Simulation summary

- the reaction CHCHC(C(C)(CH))CHCHC* → CHCHCCHCHC* + CHCC* on Ru(10-11): optB88-vdW//rev-vdW-DF2 (remark: the same calculation in rev-vdW-DF2 missed its lab check) transition-state energy relative to the adsorbed reactant 0.99 eV
- oxidative addition reaction Ru(CO)$_3$ + CH$_3$CH$_2$I → Ru(C$_2$H$_5$)I(CO)$_3$ in the gas phase: CCSD(T)//ωB97X-D3(BJ) (remark: the same calculation in ωB97M-V missed its lab check on activation energies; a lower saddle may exist; part of the path wasn't followed, so the barrier may be higher; backside and radical paths weren't searched; its basis overbinds saddles with such heavy atoms, so the barrier is probably too low) 298 K enthalpy of the transition structure on the singlet PES relative to infinitely separated reactants -90.8 kJ mol⁻¹
- zinc-blende Ge$_{0.5}$Si$_{0.5}$, aluminum replacing germanium, ordered approximant, net defect charge -1 e, 1×10²⁶ defects/m³, e-ph scattering omitted: HSE06 (partly with r2SCAN force constants) + T-matrix and Boltzmann transport (remark: the same calculation in r2SCAN missed its lab check on dopants that give free carriers; the real, disordered material conducts heat much less well) k$_L$ (T = 200 K) 128 W/m·K, k$_L$ (T = 400 K) 70.6 W/m·K, k$_L$ (T = 600 K) 49.7 W/m·K
- cubic diamond (C), interstitial silicon, under the most favourable growth conditions for the dopant, Δμ_Si = -0.7 eV relative to the elemental phase: r2SCAN with HSE06 band edges (remark: a lower state may be missing; not converged with the cell's size; not checked against measurements) defect formation energy ΔH$_D$,q (q = 0, E$_F$ = E$_V$) 16.84 eV, defect formation energy ΔH$_D$,q (q = -2, E$_F$ = E$_V$) 25.10 eV, formation energy for E$_F$ in the middle of the band gap 16.84 eV
- wurtzite AlN with Zn on 4.17% of the cation sites and V on 2.08% of the cation sites, stress-free, one quasi-random Al45Zn2VN48 cell: DFT-PBEsol (remark: the same calculation in r2SCAN+rVV10 missed its lab check) ε$_{xx}$^∞ (x ⊥ c) 4.84, optical dielectric constant along the c-axis 5.16
- amorphous In$_2$O$_3$ (a-In$_2$O$_3$), O atom (bonded to 3 In; 3.55 Å from the defect) at interstitial H (charge -1; as H on metal; nearest metals In at 2.0 Å, In at 2.0 Å, In at 2.6 Å, In at 2.8 Å and In at 3.4 Å): LAK on r2SCAN geometries (remark: such values missed their lab check; a learned potential made the glass; usually not the lowest form at this charge) ¹⁷O quadrupole coupling constant (C_Q) 4.10 MHz
- gas-phase dissociation Al(nPr)Cl⁺ → Al(nPr) + Cl⁺: ωB97M-V//ωB97X-D3(BJ) (remark: not checked against measurements) dissociation energy D_0 10.16 eV
- wurtzite Al$_{0.67}$Sc$_{0.33}$N co-doped with Mg (8.33% of cation sites) and Hf (8.33% of cation sites), cell and ions relaxed to zero stress, one Al$_{24}$Sc$_{16}$Hf$_4$Mg$_4$N$_{48}$ SQS cell, single ferroelectric domain: DFT-r2SCAN (remark: not checked against measurements) second-order elastic constant C11 282 GPa, second-order elastic constant C12 149 GPa, second-order elastic constant C13 133 GPa, second-order elastic constant C33 149 GPa, second-order elastic constant C44 104 GPa
- gaseous TaCl4(NHtBu): PBE0-D3(BJ) shortest Ta-Cl bond length (center to ligand) 2.302 angstrom, r$_{max}$(Ta–Cl), central atom to ligand 2.336 angstrom, Ta-N bond length (central atom to ligand) 1.917 angstrom, partial charge on the central Ta from IAO population analysis 1.39 e, net Bader charge on the Ta center 2.64 e
- gaseous Pb(OH), name: hydroxolead: r2SCAN-D4//ωB97X-D3(BJ) (remark: not checked against measurements) ionisation energy (vertical) 7.15 eV, adiabatic ionization energy (AIE) 7.06 eV, vertical electron affinity 0.76 eV, adiabatic electron affinity (EA_a) 0.88 eV, anion vertical electron detachment energy (VEDE) 0.91 eV
- polar orthorhombic HfO$_2$ (space group Pca2$_1$, #29), indium diffusing interstitially, path: the lowest for long-range travel along one line, charge +3: DFT-r2SCAN (remark: depends on the cell's size; not checked against measurements) lowest eigenvalue of the saddle-point elastic dipole tensor relative to the orientation-averaged ground state (positive for lattice expansion) -16.1 eV, middle principal value of the elastic dipole difference between the transition state and the orientational average of the ground state, positive for expansion -0.6 eV, max. principal value of the migration dipole tensor, transition state minus orientational average of the ground state (> 0 for expansion) 20.7 eV
- bare W(110) surface, reaction MoOCl4 → MoOCl3* + Cl* at a full inhibitor layer of bis(dimethylamino)dimethylsilane (bound by SiMe2(NMe2)2 → SiC4H12N* + C2H6N*; 1.3 per nm²), supercell area of 1.48 nm²: rev-vdW-DF2//r2SCAN+rVV10 (remark: not checked against measurements; from a constrained structure, not a true saddle) energy of the transition state with respect to the separated reactants -3.95 eV
- clean Cu$_2$O(111) surface, ordered monolayer of the phosphonic acid C6H2F5O3P (R-PO(OH)2 → RPO3H* + H*, R = pentafluorophenyl, H* on a surface anion), molecular coverage 2.15 nm⁻², 2 per periodic cell: r2SCAN+rVV10 on rev-vdW-DF2 geometries (remark: not checked against measurements; a non-stoichiometric surface may be more stable; a proton has passed between the heads, so the equation gives their average form; includes a rearrangement of the surface) energy change per molecule on reaction of the gas with the uncoated surface (negative if energy is released) -2.88 eV
- sp²-bonded a-BN, one HF molecule, at rest in the lowest-energy site of one cell, centered 2.79 Å from the nearest atom of the pristine glass, shortest contact H–N 1.75 Å: r2SCAN+rVV10 (remark: the glass is a bond-switching model; for the intact gas, which may also react with the glass) net Bader charge on the molecule -0.08 e, bond length r of the molecule 0.971 angstrom, max. atomic displ. (host atoms) 0.11 angstrom, glass strain energy 0.08 eV
- reaction Al(N(CH3)2)(EtCp)* → Al(N(CH3)2)* + (EtCp)* on Al/Ni-terminated NiAl(110): optB88-vdW//rev-vdW-DF2 (remark: the same calculation in rev-vdW-DF2 missed its lab check; no saddle, as the path falls straight to the products) forward barrier on the proposed reaction coordinate, measured from the adsorbed reactant 1.27 eV
- 4-atom Co cluster on CH$_3$-terminated Si(111), with one CH$_3$ per top-layer Si atom, no reaction with the surface: r2SCAN+rVV10 (remark: this method missed its lab check; may include a change of the surface itself; an atom lies within the surface; rests on an intact structure that is metastable against reacting with the surface; the flat form isn't level) energy of the heaped or upright form less the flat-lying form -0.06 eV
- reactant adduct in the vapor-phase protolysis step SnCl$_2$ + HCOOH → Sn(HCOO)Cl + HCl, spin singlet: ωB97X-D3(BJ) r(H–Cl) for the bond made in the reaction 2.07 angstrom, H-Cl Mayer bond order (bond formed by the reaction) 0.16
- rutile TiO2 with 1 Nd for Ti and 1 interstitial H in 8 formula units, lowest arrangement found, stress-free, space group P1, the ideal rutile cell's axes a ≤ b: DFT-PBEsol (remark: the same calculation in r2SCAN+rVV10 missed its lab check; the rutile cell is partly reconstructed; the cell is polar, so this may be a frozen ferroelectric's response; undoped rutile TiO2 comes out much too soft) frequency of the a-polarised soft phonon 212 cm⁻¹, soft-mode frequency along the b axis 212 cm⁻¹, soft-mode frequency ω$_s$ in the c direction 119 cm⁻¹, soft-mode share of the a-axis lattice permittivity 0.23, fraction of the b-axis ionic permittivity due to the soft mode 0.21, ratio of the soft-mode dielectric strength to the ionic permittivity along c 0.39
- MoCp(CO)2 adsorbed on Mo(110): RPBE//rev-vdW-DF2 (remark: the same calculation in rev-vdW-DF2 missed its lab check) E$_{form}$ using solid Mo and CH$_4$, H$_2$O and H$_2$ gases as references 7.48 eV
- gaseous Nb(OH)3, name: trihydroxoniobium: CCSD(T)//ωB97X-D3(BJ) (remark: not checked against measurements; spin-contaminated) anion vertical electron detachment energy (VEDE) 0.81 eV
- 4H-SiC (space group P6$_3$mc, #186), interstitial oxygen paired with boron replacing carbon, 4H polytype, charge +2, spin 1/2, on the quasi-cubic site of C, about Cs symmetry, nucleus: C with 4 Si at 1.84 to 1.90 Å, 2.81 Å from the atom with the most spin, mean of 2 alike: DFT-HSE06 ¹³C Fermi contact term a 9.89 MHz, axial component b of the carbon-13 hyperfine tensor (A∥ = a + 2b) 5.23 MHz, site spin magnetisation (Voronoi-cell integration) 0.046 electrons, s contribution to the site's PAW-sphere spin magnetisation 0.002 electrons, spin-up minus spin-down p occupation in the atom's PAW sphere 0.027 electrons
- amorphous InGaZnO$_4$ quenched at 270 K/ps, O atom (bonded to 1 In, 1 Ga and 2 Zn; 2.76 Å from the defect) at an O vacancy holding one H (charge -1; as H on metal; the missing O was bonded to 1 In, 1 Ga and 2 Zn; nearest metals Ga at 1.9 Å, Zn at 2.1 Å, In at 2.3 Å, Ga at 2.4 Å and Zn at 2.5 Å): LAK on r2SCAN geometries (remark: such values missed their lab check; a learned potential made the glass; metals trap two of the electrons, and in HSE06 such forms are almost never as stable as charge +1; the sign means little, as η is near 1) ¹⁷O quadrupole coupling constant (C_Q) -3.15 MHz
- free pair of neutral sulfur and cesium atoms, lowest state found, head-on (180° c.m. scattering), c.m. energies: scalar-relativistic r2SCAN (remark: not checked against measurements) distance of closest approach at 1 eV 2.014 angstrom, distance of closest approach at 3 eV 1.904 angstrom, distance of closest approach at 10 eV 1.693 angstrom, distance of closest approach at 30 eV 1.441 angstrom, distance of closest approach at 100 eV 1.141 angstrom, distance of closest approach at 300 eV 0.846 angstrom
- interstitial H near the SiO$_2$/GaN interfaces on both polar faces, z = 4.8 Å into the GaN from interface 2, GaN N face (000$\bar{1}$) against SiO$_2$, coordination 1 N (q = +1) and 3 Ga (q = -1): DFT-HSE06 (remark: one site in one model) net spin moment, q = 0 1 μ_B, IAO partial charge on H (charge state 0) 0.05 e, Hirshfeld spin population of the most spin-polarized atom, H, charge state 0 0.35 μ_B
- an isolated pair of neutral Al and Se atoms, lowest electronic state found, classical scattering by the repulsive part of the potential, by centre-of-mass energy: scalar-relativistic CCSD(T) (remark: not checked against measurements) elastic momentum-transfer cross section Q$_m$ at 100 eV 3.32 Å², elastic momentum-transfer cross section Q$_m$ at 300 eV 1.89 Å²
- gaseous SnCl3(NSi2H6), name: trichloro(disilylamido)tin: r2SCAN-D4//ωB97X-D3(BJ) (remark: not checked against measurements) ionisation energy (vertical) 9.64 eV, vertical electron affinity 1.03 eV, adiabatic electron affinity (EA_a) 2.43 eV, anion vertical electron detachment energy (VEDE) 3.71 eV
- gaseous Ti(MeCp)I3, name: triiodo(methylcyclopentadienyl)titanium: B2GP-PLYP-D3(BJ)//ωB97X-D3(BJ) (remark: not checked against measurements; probably a little low, as the bonds to iodine come out too short) vertical electron affinity 1.62 eV, anion vertical electron detachment energy (VEDE) 2.14 eV
- gaseous tris(methylcyclopentadienyl)scandium (Sc(MeCp)3), C atom (bonded to H, 2 C and Sc; C-C 1.41 to 1.42 Å, C-Sc 2.50 Å; one of 6 alike), isolated gas-phase molecule: HSE06 ΔSCF on r2SCAN+rVV10 geometries (remark: its lab check passed, but lacked some of these elements) C 1s photoelectron peak position on a vacuum-referenced binding-energy scale calibrated with one experimental line 289.43 eV, XPS chemical shift of C 1s vs. C bonded to 4 H in CH$_4$(g) -1.41 eV
- zincite (ZnO), rhodium replacing zinc, spin state with total moment 2 μB for defect charge +1 and 3 μB for defect charge 0: HSE06 + one-dimensional multiphonon theory (remark: a lower electronic state was found; one vibration describes it poorly; other routes probably dominate; such values missed their lab check badly, and real capture can be far faster) direct MPE electron capture cross section at 300 K (initial charge +1) 7e-18 cm², direct MPE electron capture cross section at 150 K (initial charge +1) 2.3e-20 cm², direct MPE electron capture cross section at 450 K (initial charge +1) 6e-17 cm², electron capture coefficient C$_n$ at 300 K by direct multiphonon capture, initial charge state +1 1.6e-10 cm³/s, E$_σ$ for electron capture near 300 K, initial charge state q = +1 0.17 eV
- Nb$_2$C (space group Pnma, #62): r2SCAN+rVV10//rev-vdW-DF2 (remark: not checked against measurements) Gibbs free energy of formation at 200 °C (harmonic approximation) -0.593 eV/atom, Gibbs free energy of formation at 300 °C (harmonic approximation) -0.588 eV/atom, Gibbs free energy of formation at 400 °C (harmonic approximation) -0.583 eV/atom
- amorphous In-Ga-Zn oxide (In:Ga:Zn = 3:1:1), O atom (bonded to 3 In and 1 Zn; 3.03 Å from the defect) at an O vacancy holding one H (charge +1; as H on metal; the missing O was bonded to 2 In, 1 Ga and 1 Zn; nearest metals Ga at 1.9 Å, In at 2.4 Å, In at 2.5 Å, Zn at 2.6 Å and In at 3.4 Å): DFT-r2SCAN (remark: such values missed their lab check; a learned potential made the glass) ¹⁷O quadrupole coupling constant (C_Q) -2.43 MHz, η (EFG) 0.20
- Ge-doped polar orthorhombic Hf$_{0.5}$Zr$_{0.5}$O$_2$ (Pca2₁) with Ge on 9.38% of cation sites, stress-free, single Zr$_{15}$Hf$_{14}$Ge$_3$O$_{64}$ special quasirandom structure, collective polarization reversal through the Pbcm intermediate with oxygen crossing the cation planes: r2SCAN+rVV10 (remark: this method missed its lab check; real films switch at far lower fields) intrinsic coercive field from max. dE/dP along the path, forward switching 19.3 MV/cm, ideal coercive field from the steepest point of the switching energy profile, backward 19.4 MV/cm